PBEsol on HSE06 geometries gives the nitrogen-silicon pair (N(i)–Si(Ga)) in hexagonal GaN (charge +1, spin 1/2, about Cs symmetry, nucleus: Ga with 4 N at 1.90 to 1.92 Å, 1.9 Å from the atom with the most spin, mean of 2 alike) (remark: the isotropic part lacks core polarization) an A_iso(⁶⁹Ga) of -67.6 MHz and an anisotropic part (A∥ − a_iso)/2 of the ⁶⁹Ga hyperfine interaction of -1.48 MHz.

PBEsol on HSE06 geometries gives Sr on Ga's site in beta-Ga2O3 [C2/m] (charge +1, spin 1, on the Ga site with 6 O at a mean 2.00 Å, about Cs symmetry, nucleus: Ga with 6 O at 1.93 to 2.07 Å, 2.07 Å from the atom with the most spin, mean of 2 alike) (remark: a lower, rearranged state exists; the isotropic part lacks core polarization) an A_iso(⁶⁹Ga) of -14.8 MHz and an anisotropic part (A∥ − a_iso)/2 of the ⁶⁹Ga hyperfine interaction of 0.26 MHz.